First-principles data

| compound | space group | functional | atomic volume [Å³ per atom] |
|---|---|---|---|
| Co6ZnGaPb4 | P6/mmm, #191 | PBEsol | 17 |
| La2AuCuGe2 | P-6m2, #187 | HSE06 | 23 |